Calculated properties

| compound | case | theory | remark | largest Mo-I bond length inside the adsorbate [Å] |
|---|---|---|---|---|
| MoI₄ on Si-terminated Mo₃Si(110) with a preadsorbed CH₃ density of 7.4 × 10¹⁴ cm⁻² | A = 1.35 nm² | rev-vdW-DF2 | the layer has a lower arrangement that the search missed | 2.59 |